compound & space group & theory & result \\
\hline
La$_3$Au$_8$Sn$_3$ & C2/m & r²SCAN & d$_{NN}$(Au–Sn) 2.66 angstrom; nearest-neighbour Au–Au distance 2.77 angstrom; d$_{NN}$(La–Au) 3.18 angstrom \\
C$_{16}$H$_6$AuCuF$_{10}$N$_2$ & P1 & r²SCAN+rVV10 & d$_{NN}$(C–H) 1.09 angstrom; d$_{NN}$(C–N) 1.15 angstrom; d$_{NN}$(C–F) 1.34 angstrom; nearest-neighbour C–C distance 1.38 angstrom; d$_{NN}$(Cu–N) 1.82 angstrom; d$_{NN}$(Au–C) 2.05 angstrom \\
monoclinic Rb₃SmCl₆ & P2₁/c & r²SCAN+rVV10 & d$_{NN}$(Sm–Cl) 2.69 angstrom; d$_{NN}$(Rb–Cl) 3.17 angstrom \\
Sr2CaSb2 & P-3m1 & r²SCAN+rVV10 & d$_{NN}$(Sr–Sb) 3.24 angstrom; d$_{NN}$(Ca–Sb) 3.47 angstrom \\
Fe$_2$Pd$_4$Pt$_3$ & C2/m & r²SCAN & d$_{NN}$(Fe–Pd) 2.70 angstrom; d$_{NN}$(Fe–Pt) 2.71 angstrom; d$_{NN}$(Pd–Pt) 2.71 angstrom \\
SrIr$_4$Si$_3$ & P4/mmm & r²SCAN & d$_{NN}$(Ir–Si) 2.35 angstrom; d$_{NN}$(Sr–Si) 3.20 angstrom \\
Zr$_3$Mn$_2$Ga & P4/mmm & r²SCAN & d$_{NN}$(Zr–Ga) 2.93 angstrom; d$_{NN}$(Zr–Mn) 2.95 angstrom \\
GaSiTe$_3$ & C2/m & r²SCAN+rVV10 & nearest-neighbour Ga–Ga distance 2.46 angstrom; d$_{NN}$(Si–Te) 2.52 angstrom \\
Y$_3$Ru$_4$Ga$_4$ & I$\bar{4}$3m & r²SCAN & d$_{NN}$(Ru–Ga) 2.37 angstrom; d$_{NN}$(Y–Ga) 3.10 angstrom \\
CaRuAsF & P4/nmm & r²SCAN & d$_{NN}$(Ca–F) 2.36 angstrom; d$_{NN}$(Ru–As) 2.42 angstrom \\
La$_2$Rh$_2$Sb & Immm & r²SCAN & nearest-neighbour Rh–Rh distance 2.77 angstrom; d$_{NN}$(Rh–Sb) 2.79 angstrom; d$_{NN}$(La–Rh) 2.97 angstrom \\
Ag3Cl8 & C2/m & r²SCAN+rVV10 & nearest-neighbour Cl–Cl distance 2.00 angstrom; d$_{NN}$(Ag–Cl) 2.42 angstrom \\
PtAuZn$_6$ & C2/m & r²SCAN & d$_{NN}$(Pt–Zn) 2.61 angstrom; nearest-neighbour Zn–Zn distance 2.61 angstrom; d$_{NN}$(Au–Zn) 2.64 angstrom \\
KScTe$_2$O$_8$ & C2/c & r²SCAN & d$_{NN}$(Te–O) 1.84 angstrom; d$_{NN}$(Sc–O) 2.02 angstrom; d$_{NN}$(K–O) 2.71 angstrom \\
Fe$_2$CoB$_2$ & P4/mbm & r²SCAN & nearest-neighbour B–B distance 1.80 angstrom; d$_{NN}$(Fe–B) 2.17 angstrom; d$_{NN}$(Co–B) 2.19 angstrom \\
VPd12Sb3 & P4/mmm & r²SCAN & nearest-neighbour Pd–Pd distance 2.75 angstrom; d$_{NN}$(V–Pd) 2.75 angstrom; d$_{NN}$(Pd–Sb) 2.79 angstrom \\